Calculations on Zr on Sc's site in Sc3InS6 (R3) (site 3a at 0 0 0.2, in the growth that favours it most) with r2SCAN with HSE06 band edges yield a formation energy with the Fermi level at midgap of -0.35 eV.
Calculations on the Si_N defect in 4H-aluminium nitride (#186) (at (0, 0, 0.31), Wyckoff 2a) with r2SCAN with HSE06 band edges (remark: further charges may be stable) yield a number of unpaired spins in charge state +3 of 0.00, a number of unpaired spins in charge state +2 of 1, a number of unpaired spins in charge state +1 of 0.00, a number of unpaired spins in charge state 0 of 1 and a number of unpaired spins in charge state -1 of 0.00.
With r2SCAN with HSE06 band edges, we obtain for Li on Sr's site in BaSr2O3 (P-3m1) (remark: further charges may be stable) an emission FWHM at 300 K for electron capture in charge state 0 of 0.55 eV.
Calculations on L21 AlPd2Sc (100) (terminated by a half layer of Pd over ScAl) with r2SCAN yield a tensile surface stress τ averaged over in-plane directions of 1.8 N/m.
With r2SCAN, we obtain for TiV8 (#12) a formation energy per atom of 0.00 eV per atom.
With HSE06, we obtain for the O_i defect in Bi6O12W (#148) (remark: further charges may be stable) a (0/+2) transition level above the valence band of 0.52 eV, a (0/+2) transition level below the conduction band of 2.81 eV, a (-1/0) acceptor level above the valence band of 1.02 eV, a (-1/0) acceptor level below the conduction band of 2.30 eV, a (-2/-1) double acceptor level above the valence band of 1.77 eV and a (-2/-1) double acceptor level below the conduction band of 1.56 eV.
Calculations on a dilute Cu solute in BaNb7O9 (P4/mmm) with r2SCAN (remark: it replaces Nb) yield a solution enthalpy at the solid solubility limit of 2.21 eV and a solute relaxation volume of -2.6 Å³ per solute atom.
With r2SCAN, we obtain for vanadium diphosphide (001) (#12) (terminated by P over V) a tensile surface stress τ averaged over in-plane directions of 4.4 N/m.
Calculations on Ga5Mn2 (310) (#127) (terminated by Ga over Mn) with r2SCAN yield a surface formation energy of 0.99 J m⁻².
Calculations on the (011) surface of AgGaSeS (I212121) (ending in Ag over Se, from the bulk band edges) with HSE06 yield a CBM depth below vacuum of 4.13 eV.
Calculations on Br4Gd3NpO4 (#38) with r2SCAN+rVV10 yield a calculated bandgap of 1.52 eV.
With r2SCAN with HSE06 band edges, we obtain for La on Ca's site in Sr3CaO4 (Cmmm) (in the growth that favours it most) an E_f(q = +1, E_F = E_VBM) of -4.17 eV and an E_f(q = 0, E_F = E_VBM) of 0.62 eV.
Calculations on O vacancy in Li2ScIO6 (R3) (site 9b at 0.05 0.68 0.29) with r2SCAN with HSE06 band edges (remark: further charges may be stable) yield an emission FWHM at 300 K for electron capture in charge state +1 of 0.74 eV.
Calculations on Y2C3 (I-43d) with r2SCAN yield a formation energy per atom of -0.39 eV per atom.
With r2SCAN, we obtain for the (10-1) surface of Pb2O3 (P21/c) (ending in O over O and O, from the bulk band edges) an IP of 6.13 eV.
Calculations on the v_Pd^{0} defect in AlPdRhZn (#99) (Pd-rich) with r2SCAN yield a defect formation energy of 1.60 eV.